First-principles data

Crystal	Space group	Case	Functional	Remark	Most negative stable charge state [e]
HfO2	Pca21	v_Hf-v_O	HSE06	v_Hf–v_O(-6) may not be converged; shallow levels aren't counted	-6